Calculated properties

Calculations on the ligand transfer F* + CF3COOH → CF3COO* + HF, which hands CF3COO to a top Si atom (originally bonded to 3 O and 1 F) on α-cristobalite SiO2(101) with 4.9 × 10¹⁴ F atoms per cm² (1.63 nm² surface cell) with transition-state theory on ωB97M-V//r2SCAN+rVV10 (remark: r2SCAN+rVV10 missed its lab check on barriers) yield a log10 of the rate of passing over the activation barrier in s⁻¹ per available site, gas reactant at 1 Torr, 150 °C of -9.2, a log10 of the rate of passing over the activation barrier in s⁻¹ per available site, gas reactant at 1 Torr, 250 °C of -7.4, a log10 of the rate of passing over the activation barrier in s⁻¹ per available site, gas reactant at 1 Torr, 350 °C of -6.2, a lg(k/s⁻¹) at 150 °C, reactant already adsorbed of -2.7, a lg(k/s⁻¹) at 250 °C, reactant already adsorbed of 0.0 and a lg(k/s⁻¹) at 350 °C, reactant already adsorbed of 1.9.
Calculations on a surface Zn atom (bonded to 3 O, and to N of the adsorbate; 1.2 Å below the adsorbate-free surface's top heavy atom) beside the adsorbed product of the step O-Ga(NMe2)2* + H2O → O-Ga(NMe2)(OH)* + HNMe2 (earlier: Ga(NMe2)3 monomer binds at O-H and loses NMe2 as HNMe2) on (0001) face of wurtzite-structure ZnO after hydroxylation, carrying 5.6 OH bridges per nm² (surface coverage 0.92 nm⁻²) with HSE06 ΔSCF on r2SCAN+rVV10 geometries (remark: its lab check passed, but had no case like this; the slab has an unscreened polarization field; the slab's own field lowers the top's lines by roughly 0.2 eV against the substrate's; the product may have lower forms) yield a zinc 2p3/2 core-electron binding energy shift (ΔCEBE) from the same level in the substrate of 0.28 eV.
With optB86b-vdW, we obtain for a bilayer of PtSSe (Se-Pt-S from the bottom) on PtSSe (S-Pt-Se from the bottom) in AbC AbC stacking (site order: bottom to top, uppercase = anion) (remark: not checked against measurements) an interlayer shear mode (SM) frequency for rigid layers of 20.6 cm-1 and a rigid-layer LBM frequency of 22.6 cm-1.
With r2SCAN molecular dynamics, we obtain for one impact of a neutral 25 eV Ar atom on clean Ru(0001) (incident at 90° to the surface plane, undeflected path 1.49 Å from one Ru and 1.54 Å from a second, both in the topmost layer, target temperature 0 K, depth increasing inward from the highest host atom) (remark: one trajectory, not a mean) a change in potential energy ΔU at t = 36.4 fs of 17.18 eV, a change in potential energy ΔU at t = 74.8 fs of 13.75 eV, a change in potential energy ΔU at t = 95.2 fs of 14.16 eV, a change in potential energy ΔU at t = 113.2 fs of 17.17 eV, a change in potential energy ΔU at t = 147.4 fs of 12.65 eV and a change in potential energy ΔU at t = 164.4 fs of 11.04 eV.
Calculations on a defect pair of titanium substituting for hafnium and aluminum substituting for silicon in HfSiO4 (hafnium(IV) silicate) (space group #141) (charge +1, spin 1, about C1 symmetry, nucleus: O with 1 Si at 1.65 Å, 1 Hf at 2.18 Å and 1 Ti at 2.29 Å, 4.03 Å from the atom with the most spin) with PBEsol on HSE06 geometries yield a ¹⁷O hyperfine coupling (Axx + Ayy + Azz)/3 of -22.7 MHz, an electron–nuclear dipolar coupling constant T for ¹⁷O (A∥ = A_iso + 2T) of -25.1 MHz and a site spin magnetisation (Voronoi-cell integration) of 0.320 electrons.
Calculations on an O atom (bonded to 2 In and 1 Zn; to 1 In, 1 Ga and 1 Zn without the defect; 2.88 Å from the defect) at an O vacancy (charge +2; the missing O was bonded to 1 Ga and 2 Zn; nearest metals Zn at 2.0 Å, Ga at 2.4 Å, Zn at 2.7 Å, Zn at 2.8 Å and Ga at 3.3 Å) in amorphous In-Ga-Zn oxide (In:Ga:Zn = 2:1:3) with HSE06 on r2SCAN geometries (remark: such values missed their lab check; a learned potential made the glass; includes a lasting rearrangement of the glass) yield a ¹⁷O quadrupole coupling C_Q (eQV_zz/h) of 5.64 MHz.
With HSE06 hybrid DFT, we obtain for ruthenium substituting for zirconium in monoclinic zirconium(IV) oxide (space group #14) (charge +2, spin 1, about C1 symmetry, nucleus: Ru with 7 O at 1.84 to 2.15 Å, part of the defect and with the most spin) (remark: transition-metal guests' couplings missed their lab check; the ground state is unsure; the orbital term is left out, and may be large) an isotropic hyperfine coupling constant a_iso for ruthenium-101 of 64.6 MHz and a ¹⁰¹Ru anisotropic hyperfine constant b (A∥ = a + 2b) of -8.90 MHz.
With DD-r2SCAN, we obtain for silver substituting for titanium in antiferrodistortive strontium titanium trioxide (spin magnetic moments of 2 and 1 μB in charge states -1 and -2, respectively) (remark: depends on the cell's size; may include a distortion of the host itself; such values missed their lab check) a FWHM at 0 K of the luminescence from electron capture by a centre of charge -1 of 0.47 eV and an emission linewidth at 0 K for hole capture by the -2 charge state of 0.47 eV.
With rev-vdW-DF2 on r2SCAN+rVV10 geometries, we obtain for one Ne atom in non-crystalline La2Si2O7 (remark: not checked against measurements; a learned potential made the glass; in some cells counted from a lower form of the glass, or a structure isn't fully relaxed) a solution energy at the most stable site (relative to the free gas, negative if bound, median of 5 cells) of 0.15 eV.
Calculations on the reaction Rh(acac)(cod)* + H* → Rh(cod)* + Hacac* on Rh(211) (Hacac: acetylacetone (enol), acac: acetylacetonate, cod: 1,5-cyclooctadiene) with RPBE//rev-vdW-DF2 (remark: a lower path, on which other bonds change too, may exist; the barrier may be far too high, as the path may not begin at the reactant's lowest pose; only an estimate, as no saddle converged) yield a barrier height from the separately adsorbed reactants of 0.72 eV.
With HSE06 on r2SCAN+rVV10 geometries, we obtain for the antipolar Pbca polymorph of ZrO2 containing 3.12% vanadium in its cation sublattice and 1.56% nitrogen in its anion sublattice (zero pressure, one Zr31VO63N SQS) (remark: not checked against measurements) a calculated band gap Eg (counting any defect levels) of 3.87 eV.
Calculations on the product complex of the gas-phase abstraction WOF4 + SiH3 → WOF3 + SiH3F (doublet) with ωB97X-D3(BJ) yield a d(W–F) for the bond broken by the reaction of 2.22 Å, a Mayer bond order of the W–F bond broken in the reaction of 0.24, a distance between the Si and F atoms that become bonded in the reaction of 1.67 Å and a Si-F Mayer bond order (bond formed by the reaction) of 0.81.
Calculations on a defect pair of a hydrogen interstitial defect and oxygen substituting for nitrogen in AlN (aluminium nitride) (spin magnetic moments of 1 and 0 μB in charge states +1 and 0, respectively) with HISS (remark: one charge is never the lowest (negative U); such values missed their lab check) yield a lattice relaxation energy in charge state +1, starting from the relaxed structure of charge state 0 of 1.40 eV, a S (q = +1, from the q = 0 geometry) of 20, an effective phonon energy at charge +1, +1/0 configuration coordinate of 65 meV, a lattice relaxation energy in charge state 0, starting from the relaxed structure of charge state +1 of 1.78 eV, a S (q = 0, from the q = +1 geometry) of 23 and an effective phonon energy at charge 0, +1/0 configuration coordinate of 75 meV.
Calculations on the transition state of the gas-phase addition Mo((CH3)3CN)2(N(CH3)2)2 + N2H4 → Mo((CH3)3CNH)((CH3)3CN)(N(CH3)2)2(NH2NH) (singlet path) with ωB97X-D3(BJ) yield a magnitude of the imaginary vibrational frequency of 1567 cm-1, a length of the additional Mo-H bond between the two reactants of 2.19 Å, a MBO of the extra Mo–H bond between the two reactants of 0.14 and a sum of Hirshfeld atomic charges Σq over the fragment from reactant 1 of 0.12 e.
With r2SCAN meta-GGA, we obtain for rhodium at the Σ17 (530)[001] symmetric tilt boundary of bcc Mo (most stable solute configuration, Γ = 1/0.87 atoms/nm²) a d_min(Rh-Mo) at the Rh solute of 2.48 Å, a q_Bader of the Rh solute of -1.03 e and a Rh solute Voronoi volume of 16.0 Å3.
With r2SCAN meta-GGA, we obtain for an O atom (bonded to 1 In and 3 Zn; 3.62 Å from the defect) at an O vacancy (charge +2; the missing O was bonded to 1 In and 3 Zn; nearest metals Zn at 2.2 Å, In at 2.3 Å, Zn at 2.3 Å, Zn at 2.5 Å and Zn at 3.3 Å) in amorphous In-Zn mixed oxide with a molar In-to-Zn ratio of 1:5 (remark: such values missed their lab check; a learned potential made the glass) a ¹⁷O quadrupole coupling C_Q (eQV_zz/h) of 3.49 MHz and a quadrupolar asymmetry of 0.55.
Calculations on sphalerite-type AlN with P on 8.33% of the anion positions (Al48P4N44 supercell, cell shape and volume relaxed to zero stress) with DFT-LDA (remark: not checked against measurements) yield a total energy difference with respect to the wurtzite phase of 41.7 meV per formula unit.
With PBEsol on HSE06 geometries, we obtain for F on O's site next to interstitial H in ZrSiO4 (space group I41/amd) (charge -1, spin 1/2, about C1 symmetry, nucleus: O with 1 Si at 1.61 Å and 2 Zr at 2.20 to 2.23 Å, 2.23 Å from the atom with the most spin) (remark: the sign means little, as η is near 1) a ¹⁷O quadrupolar coupling constant CQ of -2.39 MHz.
With r2SCAN meta-GGA, we obtain for cobalt substituting for silicon in 3C-carborundum (space group #216) (M_tot = 1 μ_B at q = 0, M_tot = 2 μ_B at q = -1, metastable state at q = -1) (remark: the carrier changes its orbital on the way; from an extrapolated curve; such barriers missed their lab check, and real ones can be far lower) a classical barrier to electron trapping by the defect in charge state 0, from configuration-coordinate curves of 0.00 eV and a classical barrier to hole trapping by the defect in charge state -1, from configuration-coordinate curves of 1.03 eV.
Calculations on a Ga atom (bonded to 4 O; to 5 O without the defect; 2.49 Å from the defect) at an O vacancy holding two H (charge 0; as two H on metals; the missing O was bonded to 1 In, 1 Ga and 2 Zn; nearest metals In at 2.1 Å, Zn at 2.1 Å, Zn at 2.1 Å, Ga at 2.5 Å and Zn at 3.4 Å) in amorphous multicomponent oxide with In, Ga and Zn cations in a mole ratio of 1:1:2 with r2SCAN meta-GGA (remark: such values missed their lab check; a learned potential made the glass) yield a ⁷¹Ga NMR quadrupolar coupling parameter C_Q of -18.7 MHz and a quadrupolar asymmetry of 0.67.
With HISS, we obtain for N_O+H near the a-SiO2/a-InGaZnO4 interface (model 2) (3.5 Å from interface 2 on the amorphous InGaZnO4 side) (remark: one site in one model; a metastable level in HSE06; the passivant doesn't stay bonded at the defect; includes a wider rearrangement of the stack; its depth differs with its charge; the same calculation in HSE06 missed its lab check) a thermodynamic charge-state transition energy (+3/+2) measured from the valence band top of amorphous InGaZnO4 of 2.52 eV.
Calculations on a defect pair of a gallium monovacancy and silicon substituting for arsenic in GaAs (gallium monoarsenide) (spin magnetic moments of 0 and 1 μB in charge states -2 and -3, respectively) with HISS (remark: the pair isn't bound at some charges; such values missed their lab check) yield a FWHM at 0 K of the luminescence from electron capture by a centre of charge -2 of 0.14 eV and an emission linewidth at 0 K for hole capture by the -3 charge state of 0.13 eV.
With LAK on r2SCAN geometries, we obtain for an O atom (bonded to 1 Ga and 2 Zn; to 2 Ga and 2 Zn without the defect; 2.20 Å from the defect) at an O vacancy holding two H (charge 0; as two H on metals; the missing O was bonded to 2 Ga and 1 Zn; nearest metals Ga at 1.7 Å, Ga at 1.9 Å, Zn at 2.0 Å, Ga at 3.0 Å and Ga at 3.2 Å) in amorphous Ga-Zn oxide (Ga:Zn = 5:1) (remark: such values missed their lab check; a learned potential made the glass) a ¹⁷O quadrupole coupling C_Q (eQV_zz/h) of 4.11 MHz.
With PBEsol ΔSCF on r2SCAN+rVV10 geometries, we obtain for a C atom (in C2H6Al; bonded to 3 H and Al; one of 2 alike) of the adsorbed product of the step N-H* + AlMe3 → N-AlMe2* + CH4 on TiN(111), with a full layer of NH in the places of the next N (coverage 1.08 per nm²) (remark: its lab check passed, but had no case like this; an idealized termination; the product may have lower forms; the hole is probably overscreened in this small cell) a C 1s core-level binding energy (CLBE, Fermi-level reference, aligned to one measured peak) of 283.97 eV.